First-principles data

- AlNbO4 (space group Pbcn): PBEsol frequency of the lowest Γ-point optical mode (negative values denote imaginary frequencies) 94.74 cm⁻¹
- Y2ScAlN4 (space group R3m): PBE frequency of the lowest Γ-point optical mode (negative values denote imaginary frequencies) 111.4 cm⁻¹
- mercury zinc selenide (HgZnSe₂) (space group P3m1, no. 156): PET-OMat-S (machine-learned potential) frequency of the lowest Γ-point optical mode (negative values denote imaginary frequencies) 33.06 cm⁻¹
- Zn₅SeTe₄ (space group I4̄, no. 82): Stillinger-Weber (force field) frequency of the lowest Γ-point optical mode (negative values denote imaginary frequencies) 82.47 cm⁻¹
- Ti₂N₂O (space group Cmc2₁, no. 36): PBEsol frequency of the lowest Γ-point optical mode (negative values denote imaginary frequencies) 106.9 cm⁻¹, direction-averaged optical dielectric constant 6.024, direction-averaged n(0) 2.454
- HfSiC₂ (space group P3m1, no. 156): PBE frequency of the lowest Γ-point optical mode (negative values denote imaginary frequencies) 31.32 cm⁻¹
- Ru₂GeSi (space group P2₁, no. 4): PET-MAD-S 1.6 (machine-learned potential) frequency of the lowest Γ-point optical mode (negative values denote imaginary frequencies) 114.4 cm⁻¹
- indium gallium aluminum arsenide (In₂Ga₂AlAs₅) (space group R3m, no. 160): PBEsol frequency of the lowest Γ-point optical mode (negative values denote imaginary frequencies) 34.00 cm⁻¹
- niobium tungsten oxide (NbWO₄) (space group Cmmm, no. 65): LDA frequency of the lowest Γ-point optical mode (negative values denote imaginary frequencies) 125.8 cm⁻¹
- Ni-Zn-Al compound NiZnAl₂ (space group P2₁/m, no. 11): PBE frequency of the lowest Γ-point optical mode (negative values denote imaginary frequencies) 82.68 cm⁻¹
- cobalt gold silicide (CoAuSi₂) (space group Pmn2₁, no. 31): PET-OMat-S (machine-learned potential) frequency of the lowest Γ-point optical mode (negative values denote imaginary frequencies) 54.91 cm⁻¹
- YAgIn (space group I4mm): PET-OMat-S (machine-learned potential) frequency of the lowest Γ-point optical mode (negative values denote imaginary frequencies) 95.76 cm⁻¹